* [Pt(C$_{3}$H$_{2}$O$_{4}$)(H$_{2}$O)$_{2}$] in water, square planar, singlet, ligand bound by 2 carboxyl O; ligand, in any protonation state: malonate: B3LYP-D4/C-PCM with no outer waters (remark: a structure keeps a stray imaginary mode) highest vibrational wavenumber in the harmonic approximation 3768 cm^-1
* WF$_{6}$(OH)⁻ (aq), capped octahedral, singlet: B3LYP-D4/C-PCM with no outer waters highest vibrational wavenumber in the harmonic approximation 3740 cm^-1
* Ta(O$_{2}$)$_{2}$(OH)$_{2}$(H$_{2}$O)⁻ (aq), distorted pentagonal bipyramidal, singlet, ligand bound by 4 O; ligand, in any protonation state: peroxide: B3LYP-D4/C-PCM with no outer waters highest vibrational wavenumber in the harmonic approximation 3825 cm^-1
* aqueous HO2⁻, singlet, protonated at O; ligand, in any protonation state: peroxide: B3LYP-D4/C-PCM with no outer waters highest vibrational wavenumber in the harmonic approximation 3755 cm^-1